Computed values

In5P3S2Br2 [No. 44] by r2SCAN+rVV10 => ΔEf -0.58 eV/atom
CsRb2BiO4 [No. 31] by r2SCAN => ΔEf -1.37 eV/atom
LaAcO3 [No. 156] by HSE06 => ΔEf -3.45 eV/atom
LiYI4 [No. 10] by r2SCAN+rVV10 => ΔEf -1.53 eV/atom